Calculated properties

TeSO5 in P-1; r²SCAN+rVV10; energy of exfoliation 36.5 meV/Å²; E_exf 65 meV per atom; exfoliation energy without layer relaxation 58.4 meV/Å²; IE (monolayer) 8.18 eV
BaPtGe3 in I4mm, (101) slab, terminated by half a plane of Ba, with Ge and Ge beneath; DFT-r2SCAN; workfunction 2.50 eV
Pd1−xAgx (x = 0.746) in Fm-3m, statistically disordered mixed crystal; DFT-r2SCAN; mean separation between nearest-neighbor palladium atoms 2.85 angstrom; mean Pd–Ag NN distance 2.85 angstrom; mean separation between nearest-neighbor silver atoms 2.87 angstrom
Ba3Sb2O in Pbam, self-trapped hole polaron; r²SCAN+rVV10 (remark: no self-trapped carrier was found); polaron stabilization energy 0.00 eV
monoclinic zirconium(IV) oxide, interstitial S (S(i)) diffusion, doubly positive; CCSD(T) embedded in RPA+ (remark: In earlier runs, with structures that HSE06 relaxed itself, its barrier was 2.32 eV, so r2SCAN's may not suit this or the later methods; this method missed its lab check); barrier height for (1 0 0) in-plane migration 2.39 eV
BaSrZn2O2Se2 in P3m1, Zn-site vacancy, crystallographic site 1c: x/a = 2/3, y/b = 1/3, z/c = 0.77; DFT-HSE06; charge-state transition level (0/−2) referenced to the VBM 1.50 eV; charge-state transition level (0/−2) under the CBM 1.63 eV
LiNbO3-type magnesium titanium trioxide in R3c, Co at the Mg position, under the most favorable growth conditions for the defect; r²SCAN with HSE06 band edges (remark: further charges may be stable); formation energy (charge +3, Fermi level at VBM) -4.48 eV; formation energy (charge +2, Fermi level at VBM) -3.69 eV; formation energy (charge +1, Fermi level at VBM) -2.27 eV; formation energy (charge 0, Fermi level at VBM) 0.27 eV; formation energy (charge -1, Fermi level at VBM) 4.34 eV
Sr2Cu3O5 in Cmmm, (100) slab, Sr2Cu3O5-terminated, with Sr2Cu3O5 beneath; DFT-r2SCAN; offset of the empty surface band minimum below the bulk CBM 0.13 eV; direction-averaged surface stress (tensile positive) 2.3 N/m
CuAsO4 in C2/m, Cl at the O position, Wyckoff 4i, x = 0.15, y = 0, z = 0.59, at equilibrium with the decomposition phases; r²SCAN+rVV10 with HSE06 band edges (remark: further charges may be stable); formation energy (charge +1, Fermi level at VBM) 0.99 eV
V3As2 in P4/m; DFT-r2SCAN; ΔE_f -0.61 eV per atom
ErIrSi in Pnma, (100) slab, terminated by half a plane of Er, with Ir beneath; DFT-r2SCAN; outward relaxation of surface Er atoms relative to the slab center -0.20 angstrom
BexZn1−xSiN2 (x = 0.25) in Pna21, statistically disordered mixed crystal; DFT-r2SCAN; mixing enthalpy 30.2 meV per atom; regular solution parameter Ω 0.645 eV per shared site; calculated density 4.55 g/cm3; excess volume relative to Vegard's law 0.4 %